DFT results

Q: What does r2SCAN meta-GGA give for CsLi3Cl4 (Cmmm)?
A: The mean electronic relative permittivity is 2.684 and the long-wavelength refractive index (mean over directions) is 1.638.